First-principles data

r2SCAN gives AlRbP2O7 in P-1 a DOS effective mass md* of the conduction band of 0.51 m0, a 300 K effective density of conduction-band states NC of 9e+18 cm^-3, an energy of the next conduction band above the lowest one of 1.82 eV, a hole effective mass of 4.7 m0, a DOS effective mass m*_DOS (holes) of 7.2 m0 and an effective valence band density of states (300 K) of 4.8e+20 cm^-3.
r2SCAN+rVV10 gives Sr(SH)2·2H2O in C2/m a DOS effective mass md* of the conduction band of 0.41 m0, a 300 K effective density of conduction-band states NC of 6.7e+18 cm^-3, an energy of the next conduction band above the lowest one of 1.00 eV, a hole effective mass of 2.7 m0, a DOS effective mass m*_DOS (holes) of 4.6 m0 and an effective valence band density of states (300 K) of 2.5e+20 cm^-3.
r2SCAN gives Zr3Ca5F22 in P2_12_12 a DOS effective mass md* of the conduction band of 29 m0, a 300 K effective density of conduction-band states NC of 4e+21 cm^-3, an energy of the next conduction band above the lowest one of 0.00 eV, a hole effective mass of 10 m0, a DOS effective mass m*_DOS (holes) of 10 m0 and an effective valence band density of states (300 K) of 8.2e+20 cm^-3.
r2SCAN+rVV10 predicts that Fr2LiLuI6 in Fm-3m has a DOS effective mass md* of the conduction band of 3.3 m0, a 300 K effective density of conduction-band states NC of 1.5e+20 cm^-3, an energy of the next conduction band above the lowest one of 0.00 eV, a hole effective mass of 1.2 m0, a DOS effective mass m*_DOS (holes) of 4.8 m0 and an effective valence band density of states (300 K) of 2.7e+20 cm^-3.